Computed values

rev-vdW-DF2 run on surface step CCHCHCHCHC* + O* → CCHCHCHCC* + OH* on the (100) face of iridium (remark: this method missed its lab check) finished: activation barrier from the separately adsorbed reactants = 1.31 eV
hybrid DFT (HSE06) run on V_O + 2 H near the a-HfO₂/a-SiO₂ interface, in the amorphous HfO₂, 2.7 Å away from interface 1 (remark: one site in one model; includes a wider rearrangement of the stack; a lower structure may be missing; the passivant doesn't stay bonded at the defect; not checked against measurements) finished: binding energy (positive if bound) relative to 2 free H atoms (Fermi level at the VBM of amorphous HfO2) = 10.06 eV
hybrid DFT (HSE06) run on wurtzite gallium mononitride, Fe–Cd defect pair (Fe_Ga–Cd_Ga), charge 0, spin 2, about C1 symmetry, nucleus: Fe with 4 N at 1.85 to 1.96 Å, part of the defect and with the most spin finished: net spin on the atom (in its Voronoi cell) = 3.809 electrons, net s spin on the atom (in its PAW sphere) = 0.019 electrons, net p spin on the atom (in its PAW sphere) = 0.075 electrons, net d spin on the atom (in its PAW sphere) = 3.631 electrons
RPBE//r2SCAN+rVV10 run on bare Au(111), 0.87 nm² cell finished: work function = 4.99 eV
BEEF-vdW on rescaled rev-vdW-DF2 geometries run on C diffusion into the Ru(101̄1) surface, 1.5 C atoms/nm², from the lowest-energy site within 2.15 Å below the surface to the lowest-energy site at a depth of 2.15–4.3 Å (remark: not checked against measurements; not the effective barrier, as the route passes a lower minimum that would trap the atom) finished: energy of the saddle point relative to the starting site (without zero-point energy) = 1.89 eV
rev-vdW-DF2 run on bare W₂N(001) crystallizing in the tetragonal β-Mo₂N type, ordered monolayer of the amine C8H19N (R-NH2 → RNH2*, R = octyl), 1-molecule cell, 5.46 molecules/nm² finished: number of gauche bonds in the tails = 0 per cell, mean number of bonds to the surface = 1 per molecule, bond length from the molecule's N to the surface's W = 2.26 Å
LC-ωPBE-D3(BJ)/SMD//B3LYP-D4 run on HF₂⁻ attack on an AlF₂(H₂O)-NHAl(OH)₂(H₂O) cluster representing AlN with Al–N bond rupture in aqueous medium, microsolvated by 3 extra waters, 1 mol/L etchant, metal binds the entering ligand first (remark: this method missed its lab check; includes the metal's uptake of water; the metal may hold too few waters; forms with a further bridge, which can be much lower, were left out) finished: Gibbs energy of the product complex relative to the separated reactants (25 °C) = -88.1 kJ/mol
r2SCAN ΔSCF on r2SCAN+rVV10 geometries run on Si(100)-(2×1), with one OH and one H on each dimer, and every OH on the same side of the row, surface Si atom (bonded to O and 2 Si, and to O of the adsorbate; 1.4 Å below the adsorbate-free surface's top heavy atom) beside reacted SOCl2 (split into Cl2S (with no bond to the surface) and O (on Si)), coverage 0.85 per nm² (remark: its lab check passed, but had no case like this; the surface is metastable, as it has a lower form; other products may be lower) finished: core-level Si 2p3/2 binding energy (from the vacuum level of the adsorbate-free surface, calibrated to one measured line) = 105.26 eV, core-level Si 2p3/2 binding-energy shift (relative to the substrate's own line) = 1.69 eV, initial-state part of the Si 2p3/2 shift (relative to the substrate's own line) = 0.91 eV, final-state (screening) part of the Si 2p3/2 shift (relative to the substrate's own line) = 0.78 eV
DD-PBE0 on HSE06 geometries run on α-aluminum(III) oxide [R3̄c], Pt replacing Al, charge -2, spin 1/2, about C1 symmetry, nucleus: Al with 6 O at 1.86 to 1.97 Å, 4.59 Å from the atom with the most spin (remark: this charge is never the stable one) finished: quadrupole coupling eQVzz/h of ²⁷Al = 1.76 MHz, net spin on the atom (in its Voronoi cell) = 0.002 electrons
r2SCAN on HSE06 geometries run on wurtzite AlN [P63mc], Mn on Al's site, charge -1, spin 5/2, about C3v symmetry, nucleus: Al with 4 N at 1.84 to 1.91 Å, 3.08 Å from the atom with the most spin, mean of 3 alike finished: quadrupole coupling eQVzz/h of ²⁷Al = -4.16 MHz, net spin on the atom (in its Voronoi cell) = 0.009 electrons
PBEsol ΔSCF on r2SCAN+rVV10 geometries run on α-cristobalite SiO2(101) with 4.9 single silanols per nm², F atom (in F4W; bonded to W; accepting an H bond from O; one of 2 alike) of the adsorbed product of the step O-H* + O-WF5* → (O)2WF4* + HF (earlier: WF6 binds at O-H and loses F as HF), coverage 0.61 per nm² (remark: its lab check passed, but had no case like this; the product may have lower forms; less sure, as electrons probably drifted into a level that the hole pulls down) finished: core-level F 1s binding energy (from the vacuum level of the adsorbate-free surface, calibrated to one measured line) = 691.82 eV
PBEsol ΔSCF on r2SCAN+rVV10 geometries run on clean Cu(111), C atom (bonded to 3 H and Al; one of 2 alike) of intact adsorbed AlMe2(OiPr), at a coverage of 0.67/nm² (remark: its lab check passed, but had no case like this) finished: core-level C 1s binding energy (from the Fermi level, calibrated to one measured line) = 282.88 eV